Calculated properties

| Compound | Functional | Energy difference ΔE with respect to the starting configuration [eV] |
|---|---|---|
| Si: the Si(001) surface with 1 B, 2 Cl and 1 H added, structure e759a8 | PBEsol | 0.15 |